Compound, Space group, Theory, Calculated blueshift of the absorption onset from the bandgap [eV], Photon energy at which the direct absorption coefficient reaches 10 μm⁻¹ [eV], Absorption coefficient at 589 nm from direct transitions [per μm], Maximum theoretical PV efficiency for a 0.5-micrometer-thick absorber (direct absorption only) [%]
AuNaS3U, Cmcm, r²SCAN shifted to the HSE06 gap, 0.12, 2.69, 0.00, 11.1